DFT results

W on Ga's site with added H near the interface of amorphous HfO2 on amorphous InGaZnO4, 1.4 Å into the amorphous InGaZnO4 from interface 1
functional: r²SCAN
remark: one site in one model; includes a wider rearrangement of the stack; an unsure charge correction; not checked against measurements
Eb(H) at EF = EV of a-InGaZnO4 (vs. free H atom, Eb > 0 means bound): 4.81 eV
binding energy with respect to atomic H (positive = exothermic binding) at EF = EV + Eg/2 of amorphous InGaZnO4: 4.06 eV
energy released on binding a free H atom, with the Fermi level at the conduction-band minimum of amorphous InGaZnO4: 3.30 eV

Ga-Zn-O in the amorphous phase (Ga:Zn at. ratio 1:5), O atom (bonded to 1 Ga and 2 Zn; 3.01 Å from the defect) at interstitial H (charge -1; as a hydroxyl; nearest metals Zn at 2.5 Å, Zn at 2.5 Å, Zn at 3.3 Å, Zn at 3.4 Å and Zn at 3.6 Å)
functional: r²SCAN
remark: not checked against measurements; a learned potential made the glass; it may ionize in a larger cell; metals trap two of the electrons, and in HSE06 such forms are almost never as stable as charge +1; without the cell's charged background, about 0.2 eV higher per unit of positive charge; with the core hole its sign may differ
O 1s binding energy shift in the initial-state approximation, relative to the O mean in the pristine film: -0.77 eV
O 1s BE shift (initial state only, same atom, defective minus pristine): -0.26 eV

rearranged form of amorphous HfO2 with F, then modified (O replaced by 2 F: 1.7 per nm²), recoil ejection of HfF from the surface, kick along the outward normal to the group HfF as a whole, which has 1 Hf-O and 6 Hf-F bonds to the surface and whose Hf lies 1.76 Å below the highest atom, 1.19 nm² cell at 0 K
functional: r2SCAN+rVV10 on r2SCAN geometries
remark: not checked against measurements; a learned potential made the glass
ΔE for removal of neutral HfF to infinity (all atoms frozen): 22.19 eV

amorphous In2O3, In atom (bonded to 5 O; 2.33 Å from the defect) at an O vacancy with one H 3.3 Å away (charge -1; as H on metal; the missing O was bonded to 3 In; the metals nearest to the vacant site are In at 1.4 Å, In at 1.9 Å, In at 2.3 Å, In at 3.1 Å and In at 3.8 Å)
functional: HSE06 on r2SCAN geometries
remark: such values missed their lab check, which had only other elements; a learned potential made the glass; metals trap two of the electrons, and in HSE06 such forms are almost never as stable as charge +1
C_Q(¹¹⁵In): -242 MHz

aqueous-phase scission of the germanium–selenium bond in GeH2(OH)-SeGeH3 (a molecular model for GeSe) by HF, 3 further explicit waters, etchant at 1 mol/L, associative path
functional: ωB97M-V/SMD//B3LYP-D4
remark: this method missed its lab check; the change with temperature is unreliable
maximum Gibbs energy rise from the reactants or any minimum to a later transition state at 80 °C: 75.9 kJ/mol
log10 k (Eyring, per bond, k in s⁻¹, 80 °C, 1 M etchant): 1.6

H2 adsorbed on a (110) molybdenum surface already carrying 1.7 acetylacetonate groups per square nanometer, 1.75 nm² cell, acac: acetylacetonate
functional: RPBE//rev-vdW-DF2
remark: the same calculation in rev-vdW-DF2 missed its lab check on clean surfaces; the search may have missed a lower arrangement of the layer
surface binding energy of the adsorbate, Eb (negative if bound): -0.17 eV

zircon (ZrSiO4), N-vacancy pair (N_O–V_O), charge 0, spin 1/2, about Cs symmetry, nucleus: Zr with 6 O at 2.07 to 2.27 Å and 1 N at 2.12 Å, 3.06 Å from the atom with the most spin
functional: HSE06
remark: this charge is never the stable one
f-orbital spin population in the atom's PAW sphere: 0.001 electrons

Co(Me-amd)2 adsorbed on Co/Si-terminated CoSi(100) precovered with 14.1 Si per nm², 1.56 nm² cell, Me-amd: N,N'-dimethylacetamidinate
functional: RPBE//rev-vdW-DF2
remark: the same calculation in rev-vdW-DF2 missed its lab check on clean surfaces; the surface itself rearranges; the clean surface was searched harder than the layer
change in adsorption energy relative to the clean surface (positive = weaker binding): 0.25 eV